DFT results

At the transition-state theory on r2SCAN+rVV10 level, the reaction Ru(tmm)(CO)3 → C7H5O3Ru* + H* (by C-H scission; Ru(tmm)(CO)3 = tricarbonyl(trimethylenemethane)ruthenium) at a full inhibitor layer of (dimethylamino)dimethyl(octyl)silane (bound by SiMe2(nOct)(NMe2) → SiC12H28N* + ½ H2; 1.9 per nm²), less one molecule per cell, on bare Ru(0001) (1.57 nm² cell, gas at 10 Pa) (remark: not checked against measurements; from a constrained structure, not a true saddle; the reference layer relaxed to a lower form; the top may be a constrained point on the way into the layer; with estimated vibrations) shows a log10 A (s⁻¹), reaction from the adsorbed state, 250 °C of 12.1 and a log10 of the rate constant from the adsorbed state in s⁻¹ at 250 °C of 12.3.

At the transition-state theory on r2SCAN+rVV10 level, the reaction WOCl4 → WOCl3* + Cl* at a full inhibitor layer of butanethiol (bound by BuSH → C4H9S* + ½ H2; 6.1 per nm²), less one molecule per cell, on clean W(110) surface (1.48 nm² cell, gas at 10 Pa) (remark: not checked against measurements; a lower path may exist; from a constrained structure, not a true saddle; its electronic state is in doubt; the adsorbed precursor is ionized, so this holds only at about one per cell; the inhibitors move aside, over an unknown barrier; the rate leaves out the wait in a deeper state, so may be far too fast; the reference layer relaxed to a lower form; the top may be a constrained point on the way into the layer; with estimated vibrations) shows a log10 A (s⁻¹), reaction from the adsorbed state, 400 °C of 12.2 and a log10 of the rate constant from the adsorbed state in s⁻¹ at 400 °C of 9.1.

According to transition-state theory on r2SCAN+rVV10, the reaction MoCl5 → MoCl4* + Cl* at a full inhibitor layer of octylphosphonic acid (bound by OctPO3H2 → PC8H18O3* + ½ H2; 5.9 per nm²) on clean Mo(110) surface (1.54 nm² cell, gas at 10 Pa) (remark: not checked against measurements; from a constrained structure, not a true saddle; the adsorbed precursor is ionized, so this holds only at about one per cell; with estimated vibrations) has a log10 A (s⁻¹), reaction from the adsorbed state, 400 °C of 12.0 and a log10 of the rate constant from the adsorbed state in s⁻¹ at 400 °C of -48.2.

According to transition-state theory on r2SCAN+rVV10, the reaction AlEt3 → C6H14Al* + H* (by C-H scission; AlEt3 = triethylaluminium) at a full inhibitor layer of butanethiol (bound by BuSH → C4H9S* + ½ H2; 6.1 per nm²), less one molecule per cell, on clean Cu(111) surface (1.48 nm² cell, gas at 10 Pa) (remark: not checked against measurements; with estimated vibrations) has a log10 A (s⁻¹), reaction from the adsorbed state, 250 °C of 12.5.

At the transition-state theory on r2SCAN+rVV10 level, the reaction [C8H17S]* + Mo(CO)6 → [C8H17S]Mo(CO)5* + CO at a full inhibitor layer of 1-octanethiol (bound by OctSH → C8H17S* + ½ H2; 5.6 per nm²) on clean TiN(100) (1.78 nm² cell, gas at 10 Pa) (remark: not checked against measurements; from a constrained structure, not a true saddle; with estimated vibrations) shows a log10 A (s⁻¹), reaction from the adsorbed state, 250 °C of 10.6 and a log10 of the rate constant from the adsorbed state in s⁻¹ at 250 °C of -80.6.

According to transition-state theory on r2SCAN+rVV10, the reaction O-H* + CoCp(CO)2 → O-Co(CO)2* + CpH (CoCp(CO)2 = dicarbonyl(cyclopentadienyl)cobalt) at a full inhibitor layer of (dimethylamino)trimethylsilane (bound by SiMe3(NMe2) + H* → SiC3H9* + C2H7N; 2.8 per nm²) on amorphous SiO2 with 4.1 OH per nm² (1.45 nm² cell, gas at 10 Pa) (remark: not checked against measurements; a higher saddle may lie on the way; one patch of a glass that a learned potential made; the slab has a lower form; with estimated vibrations) has a log10 A (s⁻¹), reaction from the adsorbed state, 250 °C of 12.8.

According to transition-state theory on r2SCAN+rVV10, the reaction O-[C5H10F3Si]* + Hf(NMe2)4 → O-Hf(NMe2)3* + [C5H10F3Si]NMe2 (Hf(NMe2)4 = tetrakis(dimethylamido)hafnium) at a full inhibitor layer of (dimethylamino)dimethyl(3,3,3-trifluoropropyl)silane (bound by SiMe2(C2H4CF3)(NMe2) + H* → SiC5H10F3* + C2H7N; 1.7 per nm²) on a-HfO2 slab with 6.7 surface OH per nm² (1.19 nm² cell, gas at 10 Pa) (remark: not checked against measurements; an unconfirmed saddle; one patch of a glass that a learned potential made; other bonds change too; with estimated vibrations) has a log10 A (s⁻¹), reaction from the adsorbed state, 250 °C of 6.8 and a log10 of the rate constant from the adsorbed state in s⁻¹ at 250 °C of -6.7.

At the transition-state theory on r2SCAN+rVV10 level, the reaction Ru(acac)2(CO)2 → Ru(acac)2(CO)* + CO* (Ru(acac)2(CO)2 = bis(acetylacetonato)dicarbonylruthenium) on clean Pt(111) surface (1.67 nm² cell, gas at 10 Pa) (remark: this method missed its lab check on sticking probabilities; the adsorbed molecule has a nearly broken bond; with estimated vibrations) shows a log10 A (s⁻¹), reaction from the adsorbed state, 250 °C of 12.5 and a log10 of the rate constant from the adsorbed state in s⁻¹ at 250 °C of 4.5.